Calculated properties

| crystal | symmetry | case | theory | remark | result | expt. |
|---|---|---|---|---|---|---|
| Sn(100) on LiTaO3(11−20) (lithium niobate structure) | - | - | r²SCAN+rVV10 | this method failed a lab check: a work of adhesion's change between two substrates | work of separation 0.31 J/m²; interfacial work of adhesion (bounded above by 2γ of the metal) 0.31 J/m² | - |
| K3YIr2O9 | P63/mmc | - | r²SCAN | - | magnon velocity (minimum) 5.7 km s⁻¹ | - |
| 2H-Se₂W | - | boron interstitial (Bᵢ) | r²SCAN+rVV10 with HSE06 band edges | further charges may be stable | charge-state transition level (0/+) referenced to the VBM 0.58 eV; charge-state transition level (0/+) under the CBM 0.92 eV; charge-state transition level (-/0) referenced to the VBM 0.81 eV; charge-state transition level (-/0) under the CBM 0.69 eV | - |
| CdSe | P6₃mc | - | r²SCAN+rVV10 | - | root-mean-square displacement of Se along one axis at 0 K 0.047 Å | - |
| PtSbSi | Pbca | mobile electrons | r²SCAN + SOC | The undoped crystal's own electrons and holes change the coefficient by 10 μV/K or more up to 10¹⁸ per cm³ at 300 K, up to 10²⁰ at 600 K and up to 10²⁰ at 900 K, and the second set's often at heavier doping and lower temperature too. Those values, of which some even have their sign reversed, hang on the gap, and on giving electrons and holes the same relaxation time. HSE06 gives these bands a gap of 0.40 eV | 600 K Seebeck coefficient when doped to 1e+19 carriers per cubic centimeter 2 μV K⁻¹ | - |
| FeSc₆ | Pnma | - | r²SCAN | - | number of electrons per f.u. not assigned to any atom 0.42 | - |
| MgPtZn | P6̄m2 | - | r²SCAN | - | electric field gradient V_zz at Pt -9.46 ×10²¹ V/m²; EFG asymmetry parameter η at the Pt site 0.00 | - |
| Ca₂CoO₆Ru | P1̄ | - | r²SCAN+U | - | NN Co–O separation 1.89 Å; NN Ru–O separation 1.94 Å; NN Ca–O separation 2.29 Å | - |
| La₅NO₂S₄ | C2/m | fluorine substitutional on oxygen (FO), most favourable growth environment for this defect, position 4i, (x, y, z) = (0.5, 0, 0.09) | r²SCAN with HSE06 band edges | further charges may be stable | E_form at the VBM (q = 0) 0.27 eV | - |
| Au₄CrZn₃ | R3̄m | - | r²SCAN + SOC | - | magneto-crystalline anisotropy energy density K_MCA 1.79 MJ/m³; E_MCA 1.4 meV per magnetic atom | - |
| Ca2Au7Ge2 | C2/m | - | r²SCAN | - | EFG asymmetry parameter η at the Ge site 0.38 | - |
| zinc-blende AsGa | F4̄3m | gallium-selenium pair (GaAs–SeAs) | HSE06 | - | pairing energy (isolated defects minus complex) for Fermi level at the valence band maximum -0.07 eV; pairing energy (isolated defects minus complex) for Fermi level in the middle of the gap 0.55 eV; pairing energy (isolated defects minus complex) for Fermi level at the conduction band minimum 0.59 eV; pairing energy (isolated defects minus complex) for neutral defects 1.27 eV | - |
| AuScSi | Pnma | - | r²SCAN | - | electric field gradient V_zz at Au -13.3 ×10²¹ V/m²; EFG asymmetry parameter η at the Au site 0.54 | - |
| Cl₃La₃Os | P2₁/m | Mössbauer signal from 189Os nuclei | r²SCAN+rVV10 | - | e²qQ for Os 18.71 mm/s; electric field gradient V_zz at Os 26.3 ×10²¹ V/m²; EFG asymmetry parameter η at the Os site 0.64 | - |
| HfMnRuZr | P4mm | - | r²SCAN + SOC | - | E_MCA -0.060 meV per magnetic atom | - |
| O₅V₂ | C2/m | chlorine substitutional on oxygen (Cl_O), 4i site at (0.15, 0, 0.48) | r²SCAN+rVV10 with HSE06 band edges | further charges may be stable | ΔE_b (classical, nonradiative hole capture, q = 0) 3.75 eV | - |
| BO₂SeY | Cmc2₁ | absolute temperature 300 K | r²SCAN | - | percent 4-phonon contribution to τ⁻¹ of heat-carrying phonons 14; percentage contribution of tunneling to thermal conductivity 3 | - |
| Ge₂IrY₂ | C2/m | - | r²SCAN | - | electric field gradient V_zz at Ir 22.8 ×10²¹ V/m²; EFG asymmetry parameter η at the Ir site 0.35; magnitude of e²qQ/h at the Ir site 450 MHz; Ir NQR frequency ν_NQR (highest line) 230 MHz | - |
| 14H-SiC | P3m1 | holes | r²SCAN + SOC | - | 600 K Seebeck coefficient when doped to 1e+18 carriers per cubic centimeter 695 μV K⁻¹; 600 K Seebeck coefficient when doped to 1e+19 carriers per cubic centimeter 497 μV K⁻¹; 600 K Seebeck coefficient when doped to 1e+20 carriers per cubic centimeter 301 μV K⁻¹; 600 K Seebeck coefficient when doped to 1e+21 carriers per cubic centimeter 130 μV K⁻¹ | - |
| IrRh₃Sn₄ | Pm | Mössbauer signal from 193Ir nuclei | r²SCAN | - | quadrupole splitting ΔE_Q of Ir -3.94 mm/s; electric field gradient V_zz at Ir -25.5 ×10²¹ V/m²; EFG asymmetry parameter η at the Ir site 0.15 | - |
| F₆FeLiRb₂ | Fm3̄m | - | r²SCAN + SOC | - | local orbital moment on Fe for spin quantisation along the c axis 0.012 Bohr magnetons; orbital contribution to the Fe magnetic moment with spins oriented along the a axis 0.012 Bohr magnetons | - |
| As₂Cs₂HgK₂ | R3̄m | - | r²SCAN+rVV10 | - | electric field gradient V_zz at Hg -68.7 ×10²¹ V/m²; EFG asymmetry parameter η at the Hg site 0.00; magnitude of e²qQ/h at the Hg site 643 MHz; Hg NQR frequency ν_NQR (highest line) 322 MHz | - |
| Ag5SbS4 | Cmc21 | on the r2SCAN structure | G0W0 from HSE06 | - | calculated smallest valence-to-conduction band separation at the same k-point 1.86 eV | band gap 1.6 eV (stephanite) |
| PuHCl3 | P-1 | - | r²SCAN+rVV10 | - | μ_0M_s 0.50 T | - |